Calculated properties

Task: estimate the r2SCAN result for a (331)-oriented cubic Ra₂Ge surface [Fm3̄m, cubic].
Answer: surface energy 0.4 J/m²

Task: estimate the r2SCAN result for the (101) surface of Mg4AgZn [I422].
Answer: surface energy 0.9 J/m²

Task: estimate the r2SCAN result for a (111)-oriented eta-carbide Mo₃Mn₃C surface.
Answer: surface energy 2.4 J/m²

Task: estimate the r2SCAN result for a (111)-oriented cubic MnFe₃ surface [Pm3̄n, cubic].
Answer: surface energy 2.5 J/m²

Q: What does r2SCAN give for a (011̄5)-oriented rhombohedral Sr₃(AsO₄)₂ surface [R3̄m, rhombohedral]?
A: The surface energy is 0.8 J/m².

Task: estimate the r2SCAN result for a (010)-oriented orthorhombic Tb₃P₂S surface [Immm, orthorhombic].
Answer: surface energy 0.8 J/m²

Task: estimate the r2SCAN result for a (010)-oriented orthorhombic HfTiN surface [Pmn2₁, orthorhombic].
Answer: surface energy 2.6 J/m²

Q: What does r2SCAN give for a (110)-oriented tetragonal YPt₃Si surface [P4mm, tetragonal]?
A: The surface energy is 1.6 J/m².